When a surface W atom (bonded to H and 10 W; level with the adsorbate-free surface's top heavy atom; one of 2 alike) beside the adsorbed product of the step EtSH → SEt* + H* (EtSH dissociates at a bond to H) on bare W(110) (coverage 0.88 per nm²) is calculated with r2SCAN on r2SCAN+rVV10 geometries (remark: the product may have lower forms), the ground-state QTAIM charge of W is 0.11 e, the Bader charge of W with the core hole (hole charge included) is -0.48 e and the highest minus lowest initial-state W 4f7/2 core-level shift (CLS) among like atoms is 0.08 eV.